First-principles data

r2SCAN+rVV10 run on low-cristobalite SiO2(101) (single-silanol coverage: 4.9 nm⁻²), band of the antisymmetric Ru-C stretch of C bonded to O and Ru (mixed with the torsion of OH bonded to Si; one mode per cell) at the reacting site after the step Ru(chd)(CO)3 → Ru(chd)(CO)2* + CO (chd = 1,3-cyclohexadiene), cell covering 1.6 square nanometres (remark: the product may have lower forms) finished: mean bond length ⟨r⟩ of the stretching bonds = 1.864 Å, bond-parallel Cartesian force constant k∥ between the two bonded atoms = 12.4 eV/Å², fraction of the band's vibrational character from the assigned motion = 42 %
rev-vdW-DF2 run on β-Si3N4(0001) (NH2: 6.0 nm⁻², NH: 6.0 nm⁻²), band of the antisymmetric B-H stretch of BH2 bonded to B and N (2 modes per cell) at the reacting site after the step N-H* + B2H6 → N-B2H5* + H2, cell covering 1.5 square nanometres (remark: the product may have lower forms) finished: mean bond length ⟨r⟩ of the stretching bonds = 1.207 Å
rev-vdW-DF2 run on (001) face of silicon (2×1 structure, rest of the surface covered with H), band of the symmetric Ge-H stretch of GeH3 bonded to Sn (one mode per cell) at the reacting site after the step Ge2H6(g) → GeH3* + GeH3* (at the two atoms of one dimer (bare Si and bare Sn)), cell covering 2.4 square nanometres (remark: the product may have lower forms) finished: mean bond length ⟨r⟩ of the stretching bonds = 1.541 Å
r2SCAN+rVV10 run on amorphous InGaZnO4 surface with 6.9 OH groups per nm², band of the Ga-O stretch of OH bonded to Ga and Mo (one mode per cell) at the reacting site before the step O-MoO2Cl* + H2O → O-MoO2(OH)* + HCl (earlier: MoO2Cl2 binds at O-H and loses Cl as HCl), cell covering 1.2 square nanometres (remark: one small patch, and a learned potential made the glass) finished: mean bond length ⟨r⟩ of the stretching bonds = 1.856 Å, bond-parallel Cartesian force constant k∥ between the two bonded atoms = 13.0 eV/Å²